Computed values

r²SCAN gives a slab cut parallel to the (100) plane of Fe2Ni3 (film thickness ~7 Å, {211}-oriented with respect to the parent cubic axes, Pt in place of the outermost Ni) a vacuum work function of 4.78 eV.
SevenNet-0 (machine-learned potential) gives Te substituting for As in In3P2As in I-4m2 (1 in 5) a ΔE_sub of 0.10 eV.
PBE gives the (100) face of theta-Al2O3 (17.4 Å thick) a mean nearest-neighbor separation of 1.798 Å, a vertical distance between the film's topmost and bottommost nuclei of 15.48 Å and a shortest interatomic distance of 1.758 Å.
Experimentally, Ti3Al (P63/mmc) has a = 5.729, c = 4.574 Å (D019). r²SCAN gives Ti3Al in P63/mmc a cell parameter a of 5.753 Å and a c-axis length of 4.631 Å.
PBE gives the (001) face of LaMnSi2 in Cmcm, No. 63 (8.1 Å thick) a mean nearest-neighbor separation of 2.542 Å, a vertical distance between the film's topmost and bottommost nuclei of 6.272 Å and a shortest interatomic distance of 2.340 Å.
LDA predicts that a two-dimensional structure of Hf4S10Zr in C2/m, No. 12 (number of layers: 2) has an electron affinity χ of 5.46 eV.
PBEsol predicts that Al4Bi2PSb in I-42m, No. 121 has an atomic volume of 27.9 Å^3/atom.
HSEsol gives the (110) surface of Li3Cl2I in I4/mmm (13.7 Å film) a calculated minimum direct band gap of 5.873 eV.
PBEsol predicts that the (001) face of gamma-AlLiO2 (4.7 Å thick) has a mean nearest-neighbor separation of 1.736 Å, a vertical distance between the film's topmost and bottommost nuclei of 3.365 Å and a shortest interatomic distance of 1.672 Å.
PBE predicts that the (010) face of Ge2NiPd in Pmc21, No. 26 (17.8 Å thick) (remark: doubtful: it includes the strain energy of another functional's geometry) has a surface energy γ of 1.35 J/m2.
r²SCAN predicts that the (101) face of ThCr2Si2-type As2BaRh2 (11.5 Å thick) has a vacuum work function of 4.06 eV.
SevenNet-0 (machine-learned potential) gives MoTa2W in Immm, No. 71 an atomic volume of 17.0 Å^3/atom.